formula; symmetry; method; result
Li2SrGeTe4; I-42m, No. 121; HSE; "calculated lowest direct bandgap 0.74 eV; calculated band gap with SOC 0.74 eV"
LaAgSb2; P4/nmm, No. 129; r2SCAN+rVV10; volume 26.4 Å³ per atom
CuHg2InSe4; Cm, No. 8; HSE; calculated electronic band gap 0.24 eV
Cu2BeSnTe4; I-4, No. 82; r2SCAN+rVV10; magnetic moment per atom 0.00 μ_B/atom